Simulation summary

MoH2 adsorbed on Mo(321) / rev-vdW-DF2 (remark: this method missed its lab check) / formation energy (against Mo(s) and H2(g)) -0.81 eV
interstitial O in loosely packed, low-density amorphous InGaZnO₄ (5.24 g/cm³), at a site where it rests at charge 0 as a peroxide ion, with O bonded to Ga at 1.89 Å, Zn at 2.11 Å, and O bonded to Ga at 1.93 Å, Zn at 2.18 Å, Fermi level at the conduction band minimum, against ½O2 / HSE06 (relaxed in HSE06) (remark: a learned potential made the glass; not checked against measurements, and a related check on crystals missed; one site in one model; a lower form of another sort isn't counted) / formation energy (charge -1) 0.41 eV
adsorbed cyclo-C(C)CCHCHCH on the (111) surface of rhodium / r2SCAN+rVV10//rev-vdW-DF2 (remark: the same calculation in rev-vdW-DF2 missed its lab check; the slab's lower magnetic state isn't used) / formation energy (against CH4(g) and H2(g)) 7.46 eV
Zn(acac) adsorbed on Ru(0001), acac: acetylacetonate / RPBE//rev-vdW-DF2 (remark: the same calculation in rev-vdW-DF2 missed its lab check) / formation energy (against Zn(s), CH4(g), H2O(g) and H2(g)) 6.28 eV
H interstitial in amorphous In-Zn-O (In:Zn = 1:3), mean over 3 sites with 1 In + 1 Zn around the hydroxyl's O, Fermi level at the conduction band minimum, against ½H2 / HSE06 hybrid DFT (remark: a learned potential made the glass; not checked against measurements) / formation energy (charge +1) -1.11 eV
an O vacancy near the interface of nitrided SiO2 on the polar faces of 4H-SiC, 2.3 Å into the amorphous SiO2 from interface 2, the C face, (000-1), of 4H-SiC against nitrided SiO2, at a site bonded to 2 Si, Fermi level at the VBM of 4H-SiC, against O2 molecules / r2SCAN meta-GGA (remark: one site in one model; not checked against measurements) / formation energy (charge +1) 5.49 eV / formation energy (charge 0) 5.71 eV
Cl on O's site in amorphous In2O3, at an O site originally bonded to In at 2.06 Å, In at 2.13 Å, In at 2.21 Å, In at 2.44 Å, Fermi level at the conduction band minimum, against ½Cl2 and ½O2 / DD-PBE0 (remark: a learned potential made the glass; not checked against measurements; one site in one model) / formation energy (charge +1) 1.75 eV
CH₂NHC/Ir(111) / optB88-vdW//rev-vdW-DF2 (remark: the same calculation in rev-vdW-DF2 missed its lab check) / formation energy (against CH4(g), NH3(g) and H2(g)) 2.14 eV
Al(CH3)2 adsorbed on Al/Ni-terminated NiAl(110) precovered with 8.5 CO per nm², 0.94 nm² cell / optB88-vdW//rev-vdW-DF2 (remark: the same calculation in rev-vdW-DF2 missed its lab check on clean surfaces) / formation energy (against Al(s), CH4(g) and H2(g)) 0.19 eV
one added water molecule (whole or as two hydroxyls) in amorphous In-Ga-Zn oxide (In:Ga:Zn = 1:3:6), at a site beside a void where it rests at charge 0 as two hydroxyls, with O bonded to Ga at 1.93 Å, Zn at 2.18 Å, In at 2.28 Å, and O bonded to Zn at 2.00 Å, Zn at 2.08 Å, Ga at 2.12 Å, Fermi level at the conduction band minimum, against water vapour / HSE06 hybrid DFT (remark: a learned potential made the glass; not checked against measurements, and a related check on crystals missed; without dispersion; one site in one model) / formation energy (charge 0) -0.71 eV
CH₂CCC adsorbed on the Ni/Si-terminated NiSi(111) surface / r2SCAN+rVV10//rev-vdW-DF2 (remark: the same calculation in rev-vdW-DF2 missed its lab check) / formation energy (against CH4(g) and H2(g)) 5.27 eV
SiH₂SiH₂ on Si-terminated h-MoSi₂(101̄1) / RPBE//rev-vdW-DF2 (remark: the same calculation in rev-vdW-DF2 missed its lab check; some starts fell apart, so it may be short-lived) / formation energy (against SiH4(g) and H2(g)) -0.36 eV